Calculated properties

## Be1 Cd2 Hg2 S5 (Imm2, orthorhombic)
PET-OMAD-S (machine-learned potential) results
bulk modulus B: 64 GPa

## Cd3 Hg2 S2 Te3 (Imm2, orthorhombic)
Stillinger-Weber (force field) results
bulk modulus B: 49 GPa

## Ni8 W1 (I4/mmm, tetragonal)
GGA-PBEsol results
bulk modulus B: 249 GPa

## Br6 Cu2 Hf1 (R-3, rhombohedral)
GGA-PBEsol results
bulk modulus B: 18 GPa

## Bi2RuAlO6 (R-3)
GGA-PBEsol results
bulk modulus B: 160 GPa

## SrHfP2O8 (C2/m)
GGA-PBEsol results
bulk modulus B: 65 GPa

## As1 Zr2 (P-62m, hexagonal)
HSE06 results
bulk modulus B: 140 GPa

## As6 Ga5 In1 (P3m1, trigonal)
GGA-PBEsol results
bulk modulus B: 65 GPa

## Na3BiS4 (I-42m)
GGA-PBEsol results
bulk modulus B: 22 GPa

## Au2 La1 Pd3 (P6/mmm, hexagonal)
GGA-PBEsol results
bulk modulus B: 144 GPa

## Cd3 Sn2 Te5 (C2/m, monoclinic)
PET-OMAD-S (machine-learned potential) results
bulk modulus B: 50 GPa

## Cu2 Ge1 S2 Se1 (Imm2, orthorhombic)
GGA-PBEsol results
bulk modulus B: 81 GPa

## Ga2Al2P3Sb (R3m)
GGA-PBEsol results
bulk modulus B: 72 GPa

## Ca1 Co2 Ga1 Si1 (I4mm, tetragonal)
MACE-MPA-0 (machine-learned potential) results
bulk modulus B: 85 GPa

## Ir1 Ru2 Sc3 (P4/mmm, tetragonal)
SevenNet-0 (machine-learned potential) results
bulk modulus B: 150 GPa

## Al1 O6 Pb2 Ta1 (Fm-3m, cubic)
GGA-PBEsol results
bulk modulus B: 188 GPa

## S6 Sn1 Ti1 Zr1 (Cm, monoclinic)
HSE06+D3(BJ) results
bulk modulus B: 45 GPa

## Al1 In1 Se2 (C2/c, monoclinic)
GGA-PBEsol results
bulk modulus B: 22 GPa

## As2 Ge2 Nb1 Ti1 (P4mm, tetragonal)
GGA-PBEsol results
bulk modulus B: 139 GPa

## Au1 Ni7 (Fm-3m, cubic)
PET-OMat-S (machine-learned potential) results
bulk modulus B: 191 GPa

## Ba1 Cu2 Rh1 (R3m, rhombohedral)
PET-MAD-S 1.6 (machine-learned potential) results
bulk modulus B: 65 GPa

## Cd2N2Se3S3 (P1)
rVV10 results
bulk modulus B: 40 GPa

## O3 Sb1 Sc1 (R3m, rhombohedral)
SOGGA11 results
bulk modulus B: 54 GPa

## PtGeSi (P4/nmm)
SevenNet-0 (machine-learned potential) results
bulk modulus B: 119 GPa

## Ga1 In1 S2 Te1 (Cmc2_1, orthorhombic)
HSE06+D3(BJ) results
bulk modulus B: 42 GPa

## Cd3 Pb1 Se6 Zn2 (Cm, monoclinic)
PET-OMat-S (machine-learned potential) results
bulk modulus B: 36 GPa

## C4 Si1 Ti1 V2 (P3m1, trigonal)
HSE06 results
bulk modulus B: 212 GPa

## Be1 S4 Zn3 (P-43m, cubic)
GGA-PBEsol results
bulk modulus B: 83 GPa

## NaLaYAg (P4mm)
GGA-PBEsol results
bulk modulus B: 25 GPa

## ZrAuIn (F-43m)
GGA-PBEsol results
bulk modulus B: 121 GPa

## Ti6ZnGa (Pm-3)
HSEsol results
bulk modulus B: 130 GPa

## La1 Pt2 Si2 Zn1 (P-3m1, trigonal)
MACE-MPA-0 (machine-learned potential) results
bulk modulus B: 117 GPa